Calculated properties

1. AsGa, beryllium–hydrogen defect pair (Be_{Ga}–H_{i}), charge 0, atom: As with 1 H at 1.53 Å and 3 Ga at 2.46 to 2.47 Å, 1.5 Å from the defect: PBEsol ΔSCF on r2SCAN geometries (remark: such values missed their lab check; one k-point can split like atoms by about 0.3 eV) change in arsenic 3d binding energy from its perfect-crystal value 0.54 eV